DFT results

r2SCAN with a full core hole predicts that an O atom (of a hydroxyl; neighbours Ga at 1.97 Å (which has 4 O), In at 2.24 Å (5 O), Zn at 2.31 Å (5 O); H at 0.966 Å; 0.97 Å from the defect) at interstitial H (charge +1; as a hydroxyl; nearest metals Ga at 2.4 Å, In at 2.6 Å, Zn at 2.8 Å, Ga at 3.2 Å and Zn at 3.3 Å) in low-density amorphous InGaZnO4 (4.75 g/cm³) (broadening = 1 eV, energy calibrated to expt. ZnO peak) (remark: not checked against measurements; a learned potential made the glass) has a peak absorption cross section at the oxygen K edge (1st peak out of 4) of 1.35 Mb, an O K-edge absorption cross section at the 2nd of 4 peaks of 0.92 Mb, a σ_abs at the 3rd of 4 O K-edge peaks of 1.01 Mb and a σ_peak (O K-edge, peak 4 of 4) of 0.40 Mb. a mean-field microkinetic model on RPBE//rev-vdW-DF2 (worse than guessing on published processes) predicts that thermal ALD, film: Al3Sc, starting surface: Al3Sc(111), mixed Al/Sc termination, pulse sequence: ScI3, Al(CH3)3 (doses: 10 Pa for 2 s then 100 Pa for 10 s, with 5 s purges) (remark: this model missed its lab check; saturation is unsure, as dense layers rebuild the surface; no growth of Al3Sc, with solid C favoured; that may be false, as this functional puts deposition too far uphill; the co-reactant alone keeps depositing its own metal; not yet steady) has a net GPC (Al, 300 °C) of 0.21 atoms/nm² and a net GPC (Sc, 300 °C) of 0.00 atoms/nm². r2SCAN+rVV10 predicts that ZnO (wurtzite), Na content 25% and Ga content 25% of cation sites (fully relaxed, single Zn24Na12Ga12O48 SQS) has an effective coordination of Zn atoms of 3.8, an average bond length of Zn of 1.963 Å, an effective coordination of Na atoms of 4.0, an average bond length of Na of 2.204 Å, an effective coordination of Ga atoms of 3.7 and an average bond length of Ga of 1.853 Å. unimolecular rate theory on CCSD(T)//PBE0-D3(BJ) gives gaseous Ru(C6H6)(chd) (10 Pa in 100 Pa of N2, chd: 1,3-cyclohexadiene) (remark: the same calculation in ωB97M-V missed its lab check on main-group rates; faster routes may be missing) a log k upper limit (base 10, k in s⁻¹) for total one-step unimolecular decomposition at 100 °C of -27.4, a log k upper limit (base 10, k in s⁻¹) for total one-step unimolecular decomposition at 200 °C of -17.6, a log k upper limit (base 10, k in s⁻¹) for total one-step unimolecular decomposition at 300 °C of -11.3, a log k upper limit (base 10, k in s⁻¹) for total one-step unimolecular decomposition at 400 °C of -6.8 and a temperature for an upper-limit total one-step unimolecular decomposition rate of 0.01 s⁻¹ of 560 °C. r2SCAN+rVV10 predicts that a full inhibitor layer of 3-hexyne (bound by hexyne → C6H9* + ½ H2) on bare cobalt(0001) (1.47 nm² slab cell, inhibitor loading 3.4 molecules/nm²) has a work function of 3.31 eV. harmonic transition-state theory on optB88-vdW//rev-vdW-DF2 gives H2O* dissociation to OH* + H* at the (10-15) surface of ruthenium (remark: the same calculation in rev-vdW-DF2 missed its lab check on barriers) a log₁₀ of the forward rate constant k_f (s⁻¹) at 200 °C of 8.3, a log₁₀ of the forward rate constant k_f (s⁻¹) at 300 °C of 9.0, a log₁₀ of the forward rate constant k_f (s⁻¹) at 400 °C of 9.5, a log10 of the reverse rate constant in s⁻¹ at 300 °C, per site at unit coverages of 1.5 and a log10 of the reactive uptake coefficient per gas-surface collision at T = 300 °C of -0.1. HSE gives the Ga_N defect in α-gallium nitride (most favourable atomic arrangement for each defect charge) (remark: not checked against measurements) a relaxation volume in charge state +1 with the Fermi level at the valence band maximum of 18.1 Å3, a V_rel (q = +1, E_F = CBM) of 24.2 Å3, a formation energy shift per percent of tensile biaxial (001) strain, q = +1, at E_F = E_V of -355 meV/% and a strain coefficient of the formation energy for uniaxial stress along [100], tension positive, charge state q = +1, E_F = VBM of -121 meV/%. optB88-vdW//r2SCAN+rVV10 gives the reaction Mo(cht)(CO)3 → C10H7MoO3* + H* (by C-H scission; Mo(cht)(CO)3 = tricarbonyl(cycloheptatriene)molybdenum) at a full inhibitor layer of 3-hexyne (bound by hexyne → C6H9* + ½ H2; 3.4 per nm²), less one molecule per cell, on bare W(110) (1.48 nm² cell) (remark: not checked against measurements; no path to this product was searched; other bonds change too) an energy change of reaction from isolated reactants to adsorbed products of -2.75 eV. LDA predicts that rutile TiO2 with 1 Al for Ti and 1 F for O in 8 formula units (lowest arrangement found, (110) film at 0% biaxial strain, space group Cm, the ideal rutile cell's axes a ≤ b) (remark: not checked against measurements; undoped rutile TiO2 comes out much too soft; includes local shifts around the defects) has an average polar displacement of Ti along a of 0.007 Å, an average b-axis polar displacement of titanium atoms of 0.007 Å and a polar displacement parallel to c averaged over titanium sites of 0.052 Å. scalar-relativistic ωB97M-V predicts that a single gas-phase pair of neutral Ne and Fe atoms (b = 0 trajectory on the lowest electronic state found, as a function of relative translational energy) (remark: not checked against measurements) has a r_min(E = 1000 eV) of 0.4042 Å and a r_min(E = 3000 eV) of 0.2576 Å. r2SCAN+rVV10 gives an unsupported (010) nanosheet comprising 6 cationic layers of m-ZrO2 (P21/c) (after adsorption of 1 HCl per 27 Å² on each of the two surfaces) (remark: not checked against measurements) a mean d(M–Cl_2c) at the surface of 2.61 Å, an average Bader charge on surface Cl atoms bonded to 2 cations of -0.67 e, a mean d(M–O_2c) at the surface of 2.01 Å, an average Bader charge on surface O atoms bonded to 2 cations of -1.23 e, a mean d(M–O_3c) at the surface of 2.14 Å and an average Bader charge on surface O atoms bonded to 3 cations of -1.31 e. transition-state theory on optB88-vdW//r2SCAN+rVV10 predicts that the reaction OH* + BuCCH → C6H9* + H2O (BuCCH = 1-hexyne) on amorphous Al2O3 with 7.2 OH per nm² (1.11 nm² cell, gas at 10 Pa) (remark: r2SCAN+rVV10 missed its lab check on sticking probabilities; includes a surface proton's move; one patch of a glass that a learned potential made; the slab has a lower form) has an Arrhenius parameter E_a for the rate constant from the adsorbed state at 250 °C of 1.22 eV and a log10(k/s⁻¹) from the adsorbed state at 250 °C of -0.6. rev-vdW-DF2 gives the reaction Hhfac* → hfac* + H* on Ir(111) (Hhfac: hexafluoroacetylacetone (enol), hfac: hexafluoroacetylacetonate) (remark: not checked against measurements) a surface reaction energy ΔE, each adsorbate in its own cell of 0.03 eV. r2SCAN+rVV10 gives a surface O atom (bonded to H and Ga, and to Mo of the adsorbate; 0.4 Å below the adsorbate-free surface's top heavy atom; one of 2 alike) beside the adsorbed product of the step O-H* + MoO2Cl2 → O-MoO2Cl* + HCl on hydroxylated β-Ga2O3(010) (5.8 terminal OH/nm², 5.8 bridging OH/nm²) (surface coverage 0.73 nm⁻²) (remark: the product may have lower forms) a r(O-H) of 0.96 Å, a r(O-Ga) of 1.91 Å and a length of the O-Mo bond to the adsorbed species of 2.28 Å. HISS gives an O vacancy near the interface of SiO2 on both polar faces of 4H-SiC (3.4 Å into the amorphous SiO2 from interface 1, the Si face (0001) of 4H-SiC against SiO2, site bonded to 2 Si) (remark: one site in one model; the same calculation in HSE06 missed its lab check) an effective correlation energy U_eff at charge state +1 of -0.38 eV. r2SCAN+rVV10//rev-vdW-DF2 predicts that a CH3O adlayer on the Si-terminated IrSi(011) surface (axes b < a < c) (A = 1.57 nm²) (remark: not checked against measurements; the surface itself rearranges; at best metastable in rev-vdW-DF2; may be far too high, as forms that rebuild the surface were set aside) has an adsorbate formation energy, averaged over all adsorbates at 10.8/nm², with respect to CH4(g), H2O(g) and H2(g) of 0.61 eV.